formula  symmetry  functional  calculated E_gap [eV]  lab value
cubic ZrRhAs  F-43m, cubic  DD-r²SCANH with spin-orbit coupling  1.68  -
monoclinic HfO2  P2_1/c, monoclinic  PBE0  6.48  band gap 6.0 eV (monoclinic, approximate)